First-principles data

According to DFT-LDA, a two-dimensional structure of Ga5InTe4S2 [Cm] (2 ML) (remark: doubtful) has an electron affinity χ of 4.3 eV.

According to DFT (PBEsol), Ta3Nb4C7 [R-3m] has a bulk modulus of 330 GPa.

According to r²SCAN+SOC, a neutral Ta vacancy (site 2 of 2) in Ta2TiC3 [P-3m1] (48-atom cell, from the pure elements) (remark: doubtful: it includes the strain energy of another functional's geometry) has a formation energy of 5.2 eV.

According to PET-OMat-S (machine-learned potential), a neutral iridium vacancy (V_Ir) (site 3 of 4) in Ir9Ta2Zr [P4/mmm] (relative to the pure elements, supercell of 24 atoms) has a formation energy of 3.1 eV.